1. Ta2PtAg3 (R-3m): HSEsol computed band gap 0.00 eV
2. Be3Zn3S5Se (P3m1), -1% biaxial strain in the (0001) plane: PET-MAD-S 1.6 (machine-learned potential) energy relative to the unstrained cell 1.906 meV/atom, mean in-plane stress, positive in tension -1.768 GPa
3. VCu intermetallic (#123), on the lattice of VPt: DFT (PBEsol) (remark: without LO-TO splitting) top optical phonon 217 cm⁻¹
4. Ga3Al3P4Bi2 (#25): DFT (r2SCAN) density 4.867 g/cm³, mean distance to the nearest neighbour 2.425 Å, lattice constant a 4.054 Å, lattice constant b 12.18 Å, lattice constant c 5.747 Å, mean distance from the Bi site to its 4 nearest neighbours 2.687 Å
5. Al2BP3 (#156), -1.5% biaxial strain in the (0001) plane: AM05 computed smallest direct gap 1.423 eV
6. aluminum indium selenide (Al3InSe4) (#221), +0.8% uniaxial strain along [110]: PET-MAD-S 1.6 (machine-learned potential) (remark: without LO-TO splitting) top optical phonon 191 cm⁻¹
7. osmium palladium antimonide (OsPdSb) (#216): r2SCAN+SOC volume 18.7 Å³ per atom
8. indium telluride (In2Te3) (#109): DFT (r2SCAN) (remark: without LO-TO splitting) top optical phonon 201 cm⁻¹